DFT results

When ZrCl4 on a free-standing WSe2 monolayer (molecular adsorbate, areal density 0.66 nm⁻²) is calculated with HSE06-D3//r2SCAN+rVV10 (remark: not checked against measurements), the ΔE_ads (negative means binding) is -0.85 eV. When the GeH2(GeH3)-GeH3/H2O etch reaction (germanium cluster model, Ge-Ge bond breaking, H3PO4-assisted, aqueous) (extra explicit H2O: 3, etchant: 1 mol/L, pathway: direct, no adduct) is calculated with ωB97M-V/C-PCM//B3LYP-D4 (remark: this method missed its lab check; the change with temperature is unreliable; ωB97M-V's barriers for Ge and SiGe are far above those from measured etch rates), the log10 of the Eyring rate constant per bond (s⁻¹) at 80 °C and 1 M etchant is -16.9 and the log10 of the Eyring rate constant per bond (s⁻¹) at 160 °C and 1 M etchant is -13.2. We ran LC-ωPBE-D3(BJ)/SMD//B3LYP-D4 on the aqueous cleavage of the Si-B bond of SiH2(OH)-BH3⁻ (a cluster model of boron-doped silicon) by HF (extra explicit H2O: 3, etchant: 1 mol/L, pathway: direct, no adduct) (remark: this method missed its lab check) and found that its largest free energy barrier at 25 °C measured from the reactants or any preceding minimum is 75.5 kJ/mol and its log10 of the Eyring rate constant per bond (s⁻¹) at 25 °C and 1 M etchant is -0.4. When an In atom (bonded to 5 O at 2.08 to 2.28 Å) in amorphous In-Ga-Zn oxide (In:Ga:Zn = 2:1:2) (defect-free, quenched sample 2) is calculated with HSE06 on r2SCAN geometries (remark: such values missed their lab check, which had only other elements; a learned potential made the glass), the C_Q (e²qQ/h) of ¹¹⁵In is -245 MHz. We ran LAK on La5Ru2 in C2/c (r²SCAN geometry, b < c < a setting) and found that its ρλ product (constant mean free path, from the direction-averaged conductivity) is 29.9 ×10⁻¹⁶ Ω m². We ran r2SCAN meta-GGA on an interstitial Y atom in OSG (SiCOH) with two methyl groups per three Si atoms (q = +1, mean over supercells) (remark: not checked against measurements; the glass is a bond-switching model; charge or spin leaves the guest in some cells; a lower path may be missing; an electronic state is unsure; a saddle is unconfirmed) and found that its migration barrier over 10 Å from the lowest-energy site is 4.49 eV. We ran rev-vdW-DF2 on SiF2I2 adsorbed on the silicon-terminated (021) face of the C49 polymorph of TiSi2 (a axis shortest, b axis longest) (remark: this method missed its lab check) and found that its binding energy to the surface (negative if bound) is -0.44 eV and its formation energy ΔEf with respect to gaseous HF, SiH4, HI and H2 is -4.20 eV. We ran vdW-DF2 on InMe3 adsorbed on bare Cu(100) (coverage 0.99 per nm², reacted: split into InCH3 (on Cu) and 2 × CH3 (on Cu), 2 In-C bonds opened) and found that its shortest interfacial In-Cu bond, adsorbate In to substrate Cu is 2.69 Å.